Simulation summary

rev-vdW-DF2 predicts that *HfH(NH₂)Cl → *Hf(NH₂)Cl + *H on the Hf/N-terminated HfN(100) facet has a TS Hf···H distance (bond cleavage) of 3.36 angstrom, an absolute value of the transition-state imaginary frequency, frozen slab of 322 1/cm, a q_ads(TS), net Bader charge of -0.76 e and a ZPE correction to the forward barrier of -0.06 eV.